Computed values

formula & symmetry & case & theory & r2SCAN+rVV10 work of adhesion to SrTiO$_{3}$(001) [J/m2] & wetting ratio with the (001) surface of SrTiO$_{3}$ calculated using r2SCAN with rVV10 nonlocal correlation \\
\hline
InZr$_{2}$SnTe$_{2}$ & P$\bar{4}$m2, #115 & partner: SrTiO3(001) & r²SCAN+rVV10 & 0.55 & 0.48 \\